Calculated properties

When ZnMg2O3 (space group #129) (+1.5% axial strain in the [100] direction) is calculated with AM05, the energy relative to the unstrained cell is 1.725 meV/atom and the uniaxial stress, positive in tension is 3.910 GPa. When hexagonal CrSi2 ((0001) in-plane biaxial strain of -1.5%, no out-of-plane cell relaxation) is calculated with r²SCAN, the energy relative to the unstrained cell is 8.945 meV/atom and the mean in-plane stress, positive in tension is -8.597 GPa. We ran PET-MAD-S 1.6 (machine-learned potential) on Ge4RuP4 (space group #1) (+3% equibiaxial strain in (001)) and found that its energy relative to the unstrained cell is 19.06 meV/atom and its mean in-plane stress, positive in tension is 5.416 GPa. We ran PET-OMAD-S (machine-learned potential) on cubic BaF2 (-1% equibiaxial strain in (001)) and found that its energy relative to the unstrained cell is 1.089 meV/atom and its mean in-plane stress, positive in tension is -0.904 GPa. When SnSi7 (space group #115) (+2.4% equibiaxial strain in (001)) is calculated with rSCAN, the energy relative to the unstrained cell is 12.11 meV/atom and the mean in-plane stress, positive in tension is 3.653 GPa. We ran AM05 on GaAl2P3 (space group P3m1) (-2.4% uniaxial strain along [0001]) and found that its energy relative to the unstrained cell is 5.607 meV/atom and its uniaxial stress, positive in tension is -3.622 GPa. When beta-cristobalite SiO2 (space group #122) (shear strain of +4.5% between the [110] and [001] directions) is calculated with PET-OMat-S+D3(BJ) (machine-learned potential), the energy relative to the unstrained cell is 2.957 meV/atom and the shear stress is 1.279 GPa. We ran PET-OMat-S (machine-learned potential) on Ni4CaO8 (space group #166) (-0.5% axial strain in the [0001] direction) and found that its energy relative to the unstrained cell is 0.097 meV/atom and its uniaxial stress, positive in tension is -0.548 GPa. We ran PBEsol on Al2InScN4 (space group #166) (-1.2% equibiaxial strain in (0001)) and found that its energy relative to the unstrained cell is 5.229 meV/atom and its mean in-plane stress, positive in tension is -6.780 GPa. We ran r²SCAN on wurtzite ZnS (shear strain of +4.5% between the [1-100] and [0001] directions) and found that its energy relative to the unstrained cell is 3.658 meV/atom and its shear stress is 1.327 GPa. When MgZnO2 (space group R3m) (+2% biaxial strain in the (0001) plane) is calculated with PBEsol, the energy relative to the unstrained cell is 7.083 meV/atom and the mean in-plane stress, positive in tension is 4.895 GPa. When Zn3Cd2S2Se3 (space group #44) (-2.25% axial strain in the [010] direction) is calculated with PBEsol, the energy relative to the unstrained cell is 2.515 meV/atom and the uniaxial stress, positive in tension is -1.554 GPa. When Sn4SSe3 (space group R-3m) (-3.6% uniaxial strain along [1-100], other dimensions held) is calculated with HSE06, the energy relative to the unstrained cell is 10.88 meV/atom and the uniaxial stress, positive in tension is -3.790 GPa. We ran r²SCAN on zincblende InN (-1.2% equibiaxial strain in (001)) and found that its energy relative to the unstrained cell is 2.138 meV/atom and its mean in-plane stress, positive in tension is -1.715 GPa. We ran MACE-MPA-0+D3(BJ) (machine-learned potential) on PtN2O2 (space group #166) (+1.5% equibiaxial strain in (0001)) and found that its energy relative to the unstrained cell is 4.999 meV/atom and its mean in-plane stress, positive in tension is 3.462 GPa. We ran r²SCAN on Mg2Ba2SeS3 (space group #25) (+1% axial strain in the [001] direction) and found that its energy relative to the unstrained cell is 0.646 meV/atom and its uniaxial stress, positive in tension is 0.776 GPa. We ran EAM (force field) on ZrTiAg (space group I4mm) (-2% uniaxial strain along [100]) and found that its energy relative to the unstrained cell is 1.672 meV/atom and its uniaxial stress, positive in tension is -1.489 GPa. When ZrSHCl (space group R3m) (+2.4% uniaxial strain along [1-100]) is calculated with r2SCAN+D3(BJ), the energy relative to the unstrained cell is 4.765 meV/atom and the uniaxial stress, positive in tension is 3.684 GPa. When AlGaPAs (space group #160) (-1% axial strain in the [0001] direction) is calculated with PBEsol, the energy relative to the unstrained cell is 1.015 meV/atom and the uniaxial stress, positive in tension is -1.411 GPa. When Al4PAs3 (space group #25) (-1.5% axial strain in the [001] direction) is calculated with PET-MAD-S 1.6 (machine-learned potential), the energy relative to the unstrained cell is 1.161 meV/atom and the uniaxial stress, positive in tension is -1.089 GPa. We ran PBEsol on AgCuGa2Te3S (space group Cm) (+1.5% biaxial strain in the (001) plane) and found that its energy relative to the unstrained cell is 2.132 meV/atom and its mean in-plane stress, positive in tension is 0.868 GPa. We ran r²SCAN on In2Sc3YN6 (space group #156) (+3% equibiaxial strain in (10-10)) and found that its energy relative to the unstrained cell is 26.89 meV/atom and its mean in-plane stress, positive in tension is 10.99 GPa. When YWN3 (space group Pm) (+2.4% biaxial strain in the (001) plane, other dimensions held) is calculated with PBEsol, the energy relative to the unstrained cell is 15.98 meV/atom and the mean in-plane stress, positive in tension is 6.805 GPa. When CdSrBaAs2 (space group #36) (-2% equibiaxial strain in (001)) is calculated with r²SCAN, the energy relative to the unstrained cell is 7.001 meV/atom and the mean in-plane stress, positive in tension is -1.865 GPa. We ran r2SCAN+rVV10 on Sr2AsCl (space group #166) (+2% equibiaxial strain in (0001)) and found that its energy relative to the unstrained cell is 5.082 meV/atom and its mean in-plane stress, positive in tension is 1.300 GPa. When Ruddlesden-Popper SnBa2O4 (space group #139) (+1.6% equibiaxial strain in (001)) is calculated with optB88-vdW, the energy relative to the unstrained cell is 4.637 meV/atom and the mean in-plane stress, positive in tension is 2.606 GPa. When In6NP4As (space group #146) (+2% equibiaxial strain in (0001)) is calculated with PBEsol, the energy relative to the unstrained cell is 8.144 meV/atom and the mean in-plane stress, positive in tension is 2.656 GPa. When anatase TiO2 (+1.6% equibiaxial strain in (001)) is calculated with PET-OMat-S (machine-learned potential), the energy relative to the unstrained cell is 5.311 meV/atom and the mean in-plane stress, positive in tension is 4.399 GPa. We ran PBEsol on AlN (space group P42/mnm) (+2% biaxial strain in the (110) plane) and found that its energy relative to the unstrained cell is 11.22 meV/atom and its mean in-plane stress, positive in tension is 8.156 GPa. When AuAg3Se2 (space group #155) (-2% axial strain in the [11-20] direction) is calculated with PET-MAD-S 1.6 (machine-learned potential), the energy relative to the unstrained cell is 0.609 meV/atom and the uniaxial stress, positive in tension is -0.388 GPa. When β-cristobalite-type GeO2 (space group #122) (-1.2% axial strain in the [001] direction) is calculated with PET-MAD-S 1.6+D3(BJ) (machine-learned potential), the energy relative to the unstrained cell is 0.223 meV/atom and the uniaxial stress, positive in tension is -0.373 GPa. When Cu3AgNi (space group #44) (-1.5% equibiaxial strain in (001)) is calculated with EAM (force field), the energy relative to the unstrained cell is 2.142 meV/atom and the mean in-plane stress, positive in tension is -1.708 GPa.